First-principles data

Calculations on HfTi2Os3Al6 [Imm2] with r²SCAN yield a volume of 14.8 Å^3/atom.
Calculations on SbAlB$_2$P$_4$ [Pm] with GGA-PBEsol yield a density of states N(E) averaged over approximately E$_F$ ± 0.2 eV of 0.176 states/eV per atom.